Computed values

Q: What does HSE06 hybrid DFT give for monoclinic WSiO5 in C2/c?
A: The minimum vertical separation between the two lowest conduction bands near the CBM (HSE06, up to 5 eV) is 0.31 eV.

Task: estimate the HSE06 hybrid DFT result for monoclinic GeO5S in C2/c.
Answer: minimum vertical separation between the two lowest conduction bands near the CBM (HSE06, up to 5 eV) 2.61 eV

Task: estimate the HSE06 hybrid DFT result for mullite-type Al4Bi2O9.
Answer: minimum vertical separation between the two lowest conduction bands near the CBM (HSE06, up to 5 eV) 0.56 eV

Q: What does HSE06 hybrid DFT give for Mg7Zn3O10 in P-6m2?
A: The minimum vertical separation between the two lowest conduction bands near the CBM (HSE06, up to 5 eV) is 0.32 eV.

Q: What does HSE06 hybrid DFT give for trigonal Be2ZnN2 in P-3m1?
A: The minimum vertical separation between the two lowest conduction bands near the CBM (HSE06, up to 5 eV) is 1.64 eV.

Q: What does HSE06 hybrid DFT give for BeSi4O9 in Cc?
A: The minimum vertical separation between the two lowest conduction bands near the CBM (HSE06, up to 5 eV) is 1.58 eV.

Task: estimate the HSE06 hybrid DFT result for orthorhombic Zr3LaN5 in Cmcm (carriers: electrons).
Answer: minimum vertical separation between the two lowest conduction bands near the CBM (HSE06, up to 5 eV) 0.39 eV